With r2SCAN+rVV10, we obtain for the etch step (*Ge)(*GeF)(*Si)SiF + H(g) → (*Ge)(*GeF)SiHF + *Si• (H• breaking the Si-Si back bond) on (100) surface of Si0.5Ge0.5 in the 2×1 reconstruction with one F at each end of every dimer (at a site with one Si that starts bonded to F at 1.59, Si at 2.35, Ge at 2.39 and Ge at 2.47 Å, whose 2.35 Å bond breaks, 1.22 nm² cell) (remark: one random arrangement of the alloy) a product Si-H bond length (new bond) of 1.48 Å.